r²SCAN ΔSCF on r²SCAN+rVV10 geometries run on pristine p(2×2)-reconstructed Ge(100) with buckled dimers, Mg atom (bonded to 7 C, and to Ge of the surface) of intact adsorbed MgCp2, adsorbed at an areal density of 0.78/nm² (remark: not checked against measurements; partly dissociated, with a bond stretched by over 18%) finished: core-level Mg 2p3/2 binding-energy shift relative to Mg bonded to 10 C in gaseous MgCp2 = -1.36 eV, initial-state part of the Mg 2p3/2 shift (relative to Mg bonded to 10 C in gaseous MgCp2) = 0.74 eV, final-state (screening) part of the Mg 2p3/2 shift (relative to Mg bonded to 10 C in gaseous MgCp2) = -2.10 eV